{"formula": "Ti3Te2", "sg": "I4/mmm", "case": "(001) slab", "xc": "r²SCAN", "vacuum work function [eV]": 4.11}
{"formula": "YMnB", "sg": "P4/nmm", "case": "(001) slab", "xc": "r²SCAN", "vacuum work function [eV]": 3.60}
{"formula": "La4IrO7", "sg": "C2/m", "case": "(20-3) slab", "xc": "r²SCAN", "vacuum work function [eV]": 3.57}
{"formula": "RuGe2", "sg": "C2/m", "case": "(20-1) surface", "xc": "r²SCAN", "vacuum work function [eV]": 4.86}
{"formula": "Ti2NbSi", "sg": "P42/n", "case": "(101) slab", "xc": "PBEsol", "vacuum work function [eV]": 3.96}
{"formula": "Fe13Co2", "sg": "C2/m", "case": "(010) slab", "xc": "r²SCAN", "vacuum work function [eV]": 4.91}
{"formula": "DyNiGe", "sg": "Pnma", "case": "(201) slab, NM calculation", "xc": "r²SCAN", "vacuum work function [eV]": 3.45}
{"formula": "Mn2Fe7", "sg": "P-3m1", "case": "(10-11) slab", "xc": "r²SCAN", "vacuum work function [eV]": 3.75}
{"formula": "Mn2ZnN", "sg": "Cmcm", "case": "(150) slab", "xc": "r²SCAN", "vacuum work function [eV]": 3.97}
{"formula": "Pt2HfSi", "sg": "Pnma", "case": "(201) slab", "xc": "r²SCAN", "vacuum work function [eV]": 4.54}
{"formula": "Zr5AlSn3", "sg": "P63/mcm", "case": "(0001) slab", "xc": "r²SCAN", "vacuum work function [eV]": 3.53}
{"formula": "Ti5Ga4", "sg": "P63/mcm", "case": "(11-22) slab", "xc": "r²SCAN", "vacuum work function [eV]": 4.24}